Calculated properties

DFT (r2SCAN) gives manganese bismuth [P4/mmm, tetragonal] a formation energy of 0.20 eV per atom. In the lab, MnBi (NiAs type, P63/mmc) shows a formation enthalpy of -20.1 kJ/mol (298 K). DFT (r2SCAN) predicts that HgZnSe2 [Ibam] has a formation energy of -0.49 eV per atom. DFT (r2SCAN) predicts that Ag2MgO2 [P21212] has a formation energy of -1.19 eV per atom. DFT (r2SCAN) gives Sr3In2N4 [I41/acd, tetragonal] (ISPIN = 1) a formation energy of -0.54 eV per atom. DFT (r2SCAN) predicts that Ti3N [P6322, hexagonal] has a formation energy of -1.08 eV per atom. DFT (r2SCAN) gives MnFe7B4 [Amm2, orthorhombic] a formation energy of -0.24 eV per atom. DFT (r2SCAN) predicts that La2NbAg [R-3m, rhombohedral] has a formation energy of 0.08 eV per atom. DFT (r2SCAN) predicts that BaSiBi [C2/m, monoclinic] has a formation energy of -0.55 eV per atom. DFT (r2SCAN) predicts that Al3B2 [Cmmm, orthorhombic] has a formation energy of 0.15 eV per atom. DFT (r2SCAN) predicts that MoNi2Cu [Pmmn] has a formation energy of -0.03 eV per atom. DFT (r2SCAN) gives MgRu2O5 [Cmcm, orthorhombic] a formation energy of -1.47 eV per atom. DFT (r2SCAN) gives BaNb2Co2As4 [P-3m1, trigonal] a formation energy of -0.60 eV per atom. r2SCAN+rVV10 gives Hg2AsBr [I-42d] a formation energy of -0.16 eV per atom. DFT (r2SCAN) gives CaSn2Se4F2 [C2/m, monoclinic] a formation energy of -1.57 eV per atom. DFT (r2SCAN) gives Ca2Fe2TaN5 [Pbam] a formation energy of -0.84 eV per atom. r2SCAN+U gives SrTiO2 [P4/mmm, tetragonal] a formation energy of -2.84 eV per atom. DFT (r2SCAN) predicts that SrInGaO4 [Pmn21, orthorhombic] has a formation energy of -2.28 eV per atom. DFT (r2SCAN) gives lithium phosphate [P-43n, cubic] a formation energy of -2.47 eV per atom. Experiment gives Li3PO4 (phase not stated) a formation enthalpy of -2095.8 kJ/mol, or -2.7152 eV/atom (298.15 K). DFT (r2SCAN) predicts that Ga2B3 [C2/m] has a formation energy of 0.07 eV per atom. DFT (r2SCAN) gives TiTaN3 [C2/m, monoclinic] a formation energy of -1.39 eV per atom. DFT (r2SCAN) predicts that La3MoO6 [P-1, triclinic] has a formation energy of -3.23 eV per atom. DFT (r2SCAN) predicts that CrRu [Pmma, orthorhombic] has a formation energy of 0.13 eV per atom. DFT (r2SCAN) predicts that Ti5Co8Rh2In5 [I4/mmm] has a formation energy of -0.37 eV per atom. DFT (r2SCAN) predicts that BeCoS2 [R3m, rhombohedral] has a formation energy of -0.82 eV per atom.